1. aqueous species As(C$_2$H$_4$NO$_2$)(OH)$_5$⁻, octahedral, singlet, ligand bound by 1 amine N; ligand, in any protonation state: glycinate: ωB97M-V/SMD//B3LYP-D4 with no outer waters ligand amine N–As Wiberg bond order 0.41, lowest Wiberg index between arsenic and a hydroxo ligand 0.61, largest As–hydroxide Wiberg bond order 0.66